Simulation summary

## AlCo6Ge in P4/mmm
r2SCAN results
interband imaginary permittivity ε″ at 3 eV: 12
interband imaginary permittivity ε″ at 5 eV: 6.9

## Sc4SrS6 in Cmcm
r2SCAN results
interband imaginary permittivity ε″ at 3 eV: 3.7
interband imaginary permittivity ε″ at 5 eV: 6.5

## Ga4MgSc in Immm
r2SCAN results
interband imaginary permittivity ε″ at 0.5 eV: 41
interband imaginary permittivity ε″ at 0.75 eV: 51
interband imaginary permittivity ε″ at 1 eV: 44
interband imaginary permittivity ε″ at 1.25 eV: 42
interband imaginary permittivity ε″ at 1.5 eV: 41
interband imaginary permittivity ε″ at 2 eV: 34

## Cu3AsSeS3 in Cm
r2SCAN results
interband imaginary permittivity ε″ at 0.5 eV: 11
interband imaginary permittivity ε″ at 0.75 eV: 19
interband imaginary permittivity ε″ at 1 eV: 13
interband imaginary permittivity ε″ at 1.25 eV: 9.1
interband imaginary permittivity ε″ at 1.5 eV: 5.8
interband imaginary permittivity ε″ at 2 eV: 6.2